Simulation summary

* (CH3)2NNH2 adsorbed on Ir(111) precovered with 7.8 NH per nm², 1.03 nm² cell: RPBE//rev-vdW-DF2 (remark: the same calculation in rev-vdW-DF2 missed its lab check on clean surfaces; the layer has a lower arrangement that the search missed) energy of adsorption (negative = exothermic) -0.08 eV
* H3PO4-assisted aqueous reaction of H2O with the ring cluster SiF2NH(SiH2NH)3 (a model of silicon nitride) that breaks the Si–N bond of SiF2-NH, 1 M etchant, 3 more waters treated explicitly, associative channel: LC-ωPBE-D3(BJ)/SMD//B3LYP-D4 (remark: this method missed its lab check; the change with temperature is unreliable; ωB97M-V's Si-N barriers are far below those from measured etch rates) log10(k_Eyring/s⁻¹) per bond at 80 °C with 1 mol/L etchant 1.2, log10(k_Eyring/s⁻¹) per bond at 160 °C with 1 mol/L etchant 3.4
* hydroxylated m-HfO2(-111) termination (per nm²: 2.3 terminal OH, 2.3 μ-OH, 2.3 H2O), surface O atom (bonded to H and Hf, and to Zr of the adsorbate; 0.1 Å below the adsorbate-free surface's top heavy atom; one of 2 alike) beside the adsorbed product of the step O-H* + ZrCp(NMe2)3 → O-Zr(C5H5)(NMe2)2* + HNMe2, 0.76 nm⁻² coverage: r2SCAN ΔSCF on r2SCAN+rVV10 geometries (remark: its lab check passed, but had no case like this; the product may have lower forms) O 1s BE (vs. E_vac of the adsorbate-free surface, one-point calibration to experiment) 535.78 eV, O 1s relative binding energy (substrate line set to zero) 1.05 eV, initial-state contribution to the O 1s core-level shift relative to the substrate peak 0.24 eV, final-state (screening) contribution to the O 1s binding energy shift from the substrate line 0.81 eV
* dissociation step *CH2CO → *CH2 + *CO on the (100) facet of Rh: harmonic transition-state theory on rev-vdW-DF2 (remark: this method missed its lab check on barriers) log10 of the forward rate constant in s⁻¹ at 200 °C 7.1, log10 of the forward rate constant in s⁻¹ at 300 °C 8.4, log10 of the forward rate constant in s⁻¹ at 400 °C 9.3, 300 °C reverse rate constant per site at unit coverages, log10(k/s⁻¹) 2.2, log₁₀ of the surface reaction probability per collision from the gas phase at 300 °C 0.0
* amorphous SiO2 containing 1.4 free OH per nm², reaction Si* + 4 Htfac(g) → Si vacancy holding 4 H + Si(tfac)4(g) (tfac = trifluoroacetylacetonate) at a top Si atom (originally bonded to 4 O), surface unit cell of 1.45 nm²: ωB97M-V//r2SCAN+rVV10 (remark: r2SCAN+rVV10 missed its lab check on which materials etch; a state may be metastable; another Si also takes a fifth neighbour, which the equation doesn't show; one patch of a glass that a learned potential made; the site is in a strained three-membered ring; the surface is metastable, as it has a lower form) ΔE_rxn per atom removed (overall reaction) -1.73 eV
* reaction of the F⁻ anion with Sn(OH)F2–OSn(OH)3 (model compound for SnO2) that cleaves the Sn–O linkage in water, extra explicit waters: 3, etchant: 1 M, path: new group binds to the metal first: ωB97M-V/C-PCM//B3LYP-D4 (remark: this method missed its lab check; the vibrations don't confirm a saddle; includes the metal's uptake of water; the metal may hold too few waters; forms with a further bridge, which can be much lower, were left out) free energy of TS1 (Sn–F formation with H transfer) relative to the isolated reactants at 25 °C -126.5 kJ mol⁻¹
* MoF5 adsorbed on Si-terminated tetragonal MoSi2(112) precovered with 6.5 Cl per nm², 1.24 nm² cell: rev-vdW-DF2 (remark: the surface itself rearranges; the layer rearranges into a higher form than its reference, and a lower one may exist; may include a further rebuilding of the surface) minimum adsorbate–surface F–Si distance 1.69 Å, longest Mo–F bond in the adsorbed species 2.33 Å
* the reaction SiH3Cl* → SiH3* + Cl* on Si-terminated PtSi(011) (axes b < a < c) precovered with 15.8 Si per nm², 1.58 nm² cell: r2SCAN+rVV10//rev-vdW-DF2 (remark: the same calculation in rev-vdW-DF2 missed its lab check on clean surfaces' barriers; the surface itself rearranges; the layer rearranges into a lower form than its reference; the search may have missed a lower arrangement of the layer) reverse activation energy relative to the separately adsorbed products 1.64 eV
* CoSi2 [Fm-3m], interstitial Re: optB86b-vdW on r2SCAN geometries (remark: not checked against measurements) dissolution energy of Re, referenced to bulk Re 0.63 eV
* near-interface Si dangling bond with three Si back-bonds at HfO2/Si(001), 0.7 Å into the Si from interface 2, the lower (001) face of Si against HfO2, total charge 0, reaction: Si• + H2O → Si-OH + H: HSE06 + transition-state theory with a kT/h prefactor (remark: one path at one site in one model; the bonds that change differ from those named; the released atom ends up bonded, not free; only one step of a longer route, starting from an intermediate; not checked against measurements) log10(k_rev/s⁻¹) with zero-point energy correction at 125 °C -7.0, log10(k_rev/s⁻¹) with zero-point energy correction at 400 °C 1.4
* Ni2Al3 [P-3m1], D5₁₃ structure, (10-11)[-12-10] shear, all other stress components relaxed: DFT-r2SCAN (remark: the indices depend on the axes' setting, which may be turned 180° about c from the usual one) shear-induced dilatation at 1.4% shear strain 0.0 %, shear-induced dilatation at 3.5% shear strain 0.1 %, shear-induced dilatation at 7% shear strain 0.2 %, shear-induced dilatation at 10.5% shear strain 0.5 %, shear-induced dilatation at 14% shear strain 0.9 %, shear-induced dilatation at 17.5% shear strain 1.4 %
* SiH2Cl2/CoSi(100) adsorption system (Co/Si-terminated, 4.3 PF3/nm² preadsorbed), 1.17 nm² surface supercell: r2SCAN+rVV10//rev-vdW-DF2 (remark: the same calculation in rev-vdW-DF2 missed its lab check on clean surfaces; an adsorbed state may be short-lived; it may split as it lands; the slab's lower magnetic state isn't used) adsorption energy difference from the bare surface (positive if weaker) 0.73 eV
* unsupported 6-cation-layer ZrO2 (-111) slab cleaved from the monoclinic P21/c phase, Zr-site Ba doping in the outermost metal layer, 1 Ba and 1 vacant O site per 44 Å² of film, uncapped: LDA on r2SCAN+rVV10 geometries (remark: the same calculation in r2SCAN+rVV10 missed its lab check) segregation energy of Ba from the film's middle, negative if favorable -2.810 eV per Ba
* 4H-SiC(0001) surface with each topmost Si atom terminated by one H atom, etch step (*C)3SiH + H2O2(g) → (*C)2SiH(OH) + *C(OH) (H2O2 breaking the Si-C back bond), 0.98 nm² supercell: RPBE//r2SCAN+rVV10 (remark: not checked against measurements; on the hexagonally stacked one of this polytype's two terraces) E_ads of the reactant (negative if bound) 0.06 eV
* monoclinic ZrO2 [P21/c], 3-fold O lattice site: DFT-HSE06 NN O–O distance r(O–O) 2.54 Å, O–O distance to the 2nd nearest O neighbor 2.57 Å, O–O bond-stretching force constant k (2nd closest O atom) 4.8 eV/Å²
* Ta60Al15N25 as a non-crystalline solid, quenched from the melt: DFT-PBEsol (remark: a learned potential made the glass) typical spacing between each aluminum atom and the closest other aluminum atom 2.75 Å, typical nearest-neighbour distance from Al to N 2.96 Å, typical nearest-neighbour distance from Al to Ta 2.69 Å, typical spacing between each nitrogen atom and the closest other nitrogen atom 2.82 Å, typical nearest-neighbour distance from N to Ta 2.07 Å, typical spacing between each tantalum atom and the closest other tantalum atom 2.78 Å
* CdTe, Sb_{Te}: DD-RSH-CAM (remark: a lower state may be missing; this method missed its lab check on levels) zero-phonon line for electron capture in charge state 0 1.36 eV, relaxation energy for electron capture in charge state 0 0.28 eV, average vibrational quantum for electron capture by a centre of charge 0 16 meV, lower bound on the electron–phonon coupling strength (Huang–Rhys S) for electron capture at defect charge 0 17.5, classical activation energy for non-radiative electron capture by a centre of charge 0 1.04 eV, emission peak energy for radiative electron capture in charge state 0 1.08 eV
* hydroxylated α-Al2O3(0001), with 15.3 bridging OH per nm², band of the bend of OH bonded to two Al (the highest in wavenumber of 4 such; 4 modes per cell) at the reacting site after the step O-H* + MoF6 → O-MoF5* + HF, 1.4 nm² cell: r2SCAN+rVV10 (remark: such values missed their lab check in r2SCAN+rVV10; the product may have lower forms) mean harmonic wavenumber weighted by IR intensity 963 cm^-1, harmonic wavenumber ν̃ of the deuterated analogue (D instead of H) 739 cm^-1
* glassy In2O3, H atom (neighbours In at 1.90 Å (which has 4 O), In at 2.04 Å (5 O); nearest O at 2.57 and 2.64 Å) at interstitial H (charge -1; as H on metal; nearest metals In at 1.9 Å, In at 2.0 Å, In at 2.8 Å, In at 3.0 Å and In at 3.3 Å): HSE06 on r2SCAN geometries (remark: such values missed their lab check, which had only other elements; a learned potential made the glass; usually not the lowest form at this charge) C_Q(²H) 0.057 MHz, quadrupolar asymmetry parameter ηQ 0.14
* the reactant complex of the gas-phase oxidative addition CuI + H2O → CuH(OH)I, singlet: ωB97M-V//ωB97X-D3(BJ) (remark: not checked against measurements) ΔH_298 with respect to the isolated reactants -96.1 kJ mol⁻¹
* amorphous oxide of Ga and Zn in the atomic ratio 1:1, O atom (bonded to 2 Ga and 1 Zn; 3.61 Å from the defect) at an O vacancy (charge +2; the missing O was bonded to 2 Ga and 1 Zn; nearest metals Ga at 1.6 Å, Ga at 2.0 Å, Zn at 2.0 Å, Zn at 3.0 Å and Zn at 3.4 Å): LAK on r2SCAN geometries (remark: such values missed their lab check; a learned potential made the glass; includes a lasting rearrangement of the glass) NQCC C_Q for ¹⁷O 5.19 MHz
* perovskite modification of LaLuO3, P21/c film in (111) orientation, strained -2% along both in-plane directions, a ≤ b ≤ c in the pseudocubic basis: DFT-PBEsol (remark: not checked against measurements) a-axis lattice constant 4.082 Å, lattice constant b 4.130 Å, c 4.130 Å, unit-cell volume per formula unit (V/Z) 69.53 Å^3, mean metal–anion–metal bridging angle between octahedra 142.4 deg, maximum deviation from 90° of the angles between lattice vectors 2.1 deg
* the aqueous conversion of [Pb(C3H4N2)2(H2O)2]²⁺ (distorted seesaw, singlet, ligand bound by 2 ring N, protonated at ring N ×2) to [Pb(C3H4N2)2(H2O)]²⁺ (trigonal pyramidal, singlet, ligand bound by 2 ring N, protonated at ring N ×2), balanced by liquid water; ligand, in any protonation state: imidazole: LC-ωPBE-D3(BJ)/SMD//B3LYP-D4 with no outer waters (remark: not checked against measurements) ΔG° at 25 °C -4.5 kJ mol⁻¹
* wurtzite-phase AlN (0001) layer between two grounded Ru (0001) contacts, 8 cation planes thick, hcp Ru strained to fit the film, abrupt single-domain model, with 1/3 H added for each outermost cation at its top interface, polarized away from the top interface: PBEsol with a finer k-mesh on r2SCAN+rVV10 geometries (remark: the same calculation in HSE06 missed its lab check; sensitive to the k-mesh) Φn (P pointing away from the interface) 2.60 eV, n-type Schottky barrier with polarisation pointing towards the interface 2.69 eV, hole SBH at the interface on the tail side of the polarization vector 1.62 eV, hole Schottky barrier height with polarization pointing toward the interface 1.53 eV
* InP [F-43m], ordered substitutional alloy with Sb occupying 1/8 of the P sites, In8P7Sb (F-43m), uncharged cell, pure shear stress on (111) along [11-2], other stresses zero: DFT-r2SCAN interatomic distance of the most elongated In-Sb neighbor pair at 0% applied shear strain 2.727 Å, interatomic distance of the most elongated In-Sb neighbor pair at 1.4% applied shear strain 2.727 Å, interatomic distance of the most elongated In-Sb neighbor pair at 3.5% applied shear strain 2.728 Å, interatomic distance of the most elongated In-Sb neighbor pair at 7% applied shear strain 2.731 Å, interatomic distance of the most elongated In-Sb neighbor pair at 10.5% applied shear strain 2.735 Å, interatomic distance of the most elongated In-Sb neighbor pair at 14% applied shear strain 2.741 Å
* heavily As-doped Si3Ge (P-4m2) with 0.521% substitution on the Si sublattice (1.9×10²⁰ cm⁻³), ordered-alloy crystal, periodically repeated neutral dopant, C2v site next to 2 Si and 2 Ge, fixed undoped r2SCAN cell, no spin–orbit coupling: LAK on r2SCAN geometries (remark: the same calculation in HSE06 missed its lab check; another form is close in energy, and other methods may prefer it) electron optical mass (pristine host, rigid-band model, same carrier concentration) 0.443 mₑ, unscreened Drude plasma frequency of the pure host with equivalent rigid-band electron doping 0.766 eV
* amorphous oxide of In and Zn in the atomic ratio 1:5, O atom (bonded to 3 Zn; to 4 Zn without the defect; 2.48 Å from the defect) at interstitial H (charge +1; as a hydroxyl; nearest metals Zn at 2.2 Å, Zn at 2.3 Å, Zn at 2.5 Å, Zn at 2.8 Å and Zn at 2.9 Å): DFT-r2SCAN (remark: such values missed their lab check; a learned potential made the glass) NQCC C_Q for ¹⁷O 4.05 MHz, quadrupolar asymmetry parameter ηQ 0.67
* InGaZnO4 (amorphous, quench rate = 3 K/ps), O atom (bonded to 1 In, 1 Ga and 1 Zn; 2.73 Å from the defect) at an O vacancy holding two H (charge +2; as one H on metal and a hydroxyl; the missing O was bonded to 2 In and 2 Zn; nearest metals In at 2.1 Å, In at 2.1 Å, Zn at 2.2 Å, Zn at 2.5 Å and Ga at 3.4 Å): DFT-r2SCAN (remark: not checked against measurements; a learned potential made the glass; without the cell's charged background, about 0.2 eV higher per unit of positive charge; with the core hole its sign may differ) ΔEB(O 1s, initial state) with respect to the pristine-film O average -0.15 eV, change in the atom's initial-state O 1s binding energy on introducing the defect 0.14 eV
* otherwise H-covered GaN(0001) surface at +3.0% biaxial in-plane strain, reaction NH3(g) + CH3* → NH2* + CH4(g) (exchange with a surface group; the molecule's H atom bonds to the surface group's C atom, and the rest of the molecule stays on the surface) at a surface Ga atom, H-covered to 0.75 monolayer, next to an H-covered Ga, 1.11 nm² periodic surface cell: r2SCAN+rVV10 (remark: not checked against measurements) reactant adsorption energy (negative if bound) -1.92 eV, net reaction energy including product desorption, from separated reactants to separated products -0.60 eV, reaction energy from separated reactants to adsorbed products, before desorption -0.69 eV, desorption energy E_des (gaseous product) 0.09 eV
* transition state of the gas-phase insertion TaH3Cp2 + SiF2 → TaH2(SiHF2)Cp2, reaction path with spin multiplicity 1: ωB97X-D3(BJ) length of the breaking Ta–H bond 1.82 Å, Mayer bond order for the Ta-H bond being cleaved 0.52, forming Ta–Si bond length 2.86 Å, Mayer bond order of the incipient Ta···Si bond 0.78, forming Si–H bond length 1.78 Å, Mayer bond order of the incipient Si···H bond 0.39
* product adduct in the gas-phase ligand-exchange reaction of MoO2(C2H5)Br with Zn(C2H5)2 to give MoO2(C2H5)2 and Zn(C2H5)Br, total electron spin 0: ωB97X-V Zn-Br bond distance (bond that forms during the reaction) 2.43 Å, Mayer bond order of the Zn–Br bond formed in the reaction 0.59
* amorphous In-Ga oxide (In:Ga = 1:2), Ga atom (bonded to 4 O at 1.83 to 1.88 Å), defect-free, quenched sample 7: r2SCAN with semicore states (remark: such values missed their lab check; a learned potential made the glass) ⁷¹Ga C_Q 25.1 MHz